First-principles data

r²SCAN run on ScTiO in P4/nmm (remark: In frozen waves, with the same functional and other k-points, the mode nearest to the one at 277 cm⁻¹ lies at 264, so that frequency is doubtful) finished: wavenumber shift per unit pressure of the highest-lying mode = 4.8 cm-1/GPa, mode Grüneisen parameter of the highest-frequency phonon = 1.67, lowest mode Grüneisen parameter γ_i, excluding modes below 50 cm-1 = 0.56, bulk modulus (K) = 147 GPa